First-principles data

| Compound | Space group | System | Functional | Result |
|---|---|---|---|---|
| UMn | Fd-3m | (110) surface | the study of adsorption in BEEF-vdW (on RPBE's structures) | spread of the adsorption energy of H over BEEF-vdW's ensemble 0.09 eV; spread of the adsorption energy of CH3 over BEEF-vdW's ensemble 0.16 eV; spread of the adsorption energy of H less that of CH3 over BEEF-vdW's ensemble 0.09 eV |
| LiNi3Ga4 | R-3m | (11-20) surface | the study of adsorption in BEEF-vdW (on RPBE's structures) | spread of the adsorption energy of H over BEEF-vdW's ensemble 0.07 eV; spread of the adsorption energy of CO over BEEF-vdW's ensemble 0.11 eV; spread of the adsorption energy of H less that of CO over BEEF-vdW's ensemble 0.06 eV |
| niobium gallium carbide MAX phase | - | (0001) surface, slab: large | the study of adsorption in BEEF-vdW (on RPBE's structures) | spread of the adsorption energy of H over BEEF-vdW's ensemble 0.08 eV |
| Pd13Li2 | #2 | (2-10) surface | the study of adsorption in BEEF-vdW (on RPBE's structures) | spread of the adsorption energy of H over BEEF-vdW's ensemble 0.10 eV; spread of the adsorption energy of S over BEEF-vdW's ensemble 0.21 eV; spread of the adsorption energy of H less that of S over BEEF-vdW's ensemble 0.14 eV |